Compound; Symmetry; Case; Theory; Slab thickness between the outermost nuclei [Å]
hcp K; P63/mmc; (0001) facet, thickness t = 11.7 Å; PBE; 7.617